r²SCAN gives Br at a vacancy trap on the C sublattice of tungsten carbide (P-6m2, No. 187) (Br next to 6 W and 8 C) a vibrational energy ħω of Br in the fixed host (lowest of three modes) of 40 meV, a vibrational energy ħω of Br in the fixed host (middle of three modes) of 40 meV and a vibrational energy ħω of Br in the fixed host (highest of three modes) of 43 meV.